Computed values

With r2SCAN-D4//ωB97X-D3(BJ), we obtain for the gas-phase reaction Pt(CH$_3$)(OH)(CO)$_2$ + H$_2$O → Pt(OH)$_2$(CO)$_2$ + CH$_4$ (remark: the same calculation in ωB97M-V missed its lab check on activation energies) a H(TS) − H(separated reactants) at 298 K on the singlet (S = 0) surface of 174.7 kJ/mol.

Calculations on the gas-phase reaction WO(NH$_2$)$_2$Cl$_2$ + NH$_3$ → WO(NH$_2$)$_3$Cl + HCl with PW6B95-D3(BJ)//ωB97X-D3(BJ) (remark: the same calculation in ωB97M-V missed its lab check on activation energies) yield a H(TS) − H(separated reactants) at 298 K on the singlet (S = 0) surface of 37.5 kJ/mol.

Calculations on the gas-phase oxidative-addition pathway from MoBr$_4$ + CH$_4$ to MoH(CH$_3$)Br$_4$ with ωB97M-V//ωB97X-D3(BJ) (remark: this method missed its lab check on activation energies; the saddle lies below the product) yield a H(TS) − H(separated reactants) at 298 K on the singlet (S = 0) surface of 220.7 kJ/mol.

Calculations on the gas-phase reaction Pt(NH$_2$)$_3$F$_3$ + NH$_3$ → Pt(NH$_2$)$_4$F$_2$ + HF with r2SCAN-D4//ωB97X-D3(BJ) (remark: the same calculation in ωB97M-V missed its lab check on activation energies; spin-contaminated; part of the path wasn't followed, so the barrier may be higher) yield a H(TS) − H(separated reactants) at 298 K on the singlet (S = 0) surface of 48.0 kJ/mol.

With r2SCAN-D4//ωB97X-D3(BJ), we obtain for the gas-phase reaction Ta(CH$_3$)$_3$ClF + HF → Ta(CH$_3$)$_3$F$_2$ + HCl (remark: the same calculation in ωB97M-V missed its lab check on activation energies) a H(TS) − H(separated reactants) at 298 K on the singlet (S = 0) surface of 3.8 kJ/mol.

With CCSD(T)//ωB97X-D3(BJ), we obtain for the gas-phase insertion reaction of SiHCl with GeH$_4$ giving GeH$_3$SiH$_2$Cl (remark: the same calculation in ωB97M-V missed its lab check on activation energies; a lower saddle may exist; its basis overbinds saddles with such heavy atoms, so the barrier is probably too low) a H(TS) − H(separated reactants) at 298 K on the singlet (S = 0) surface of 15.7 kJ/mol.

With CCSD(T)//ωB97X-D3(BJ), we obtain for the gas-phase protolysis Nb(CH3O)Cl4 + CH3OH → Nb(CH3O)2Cl3 + HCl (remark: the same calculation in ωB97M-V missed its lab check on activation energies; its basis overbinds saddles with such heavy atoms, so the barrier is probably too low) a H(TS) − H(separated reactants) at 298 K on the singlet (S = 0) surface of -11.2 kJ/mol.

With ωB97M-V//ωB97X-D3(BJ), we obtain for the gas-phase ligand-exchange reaction SiF$_2$(CH$_3$)$_2$ + Al(CH$_3$)$_3$ → SiF(CH$_3$)$_3$ + Al(CH$_3$)$_2$F (remark: not checked against measurements) a H(TS) − H(separated reactants) at 298 K on the singlet (S = 0) surface of 52.1 kJ/mol.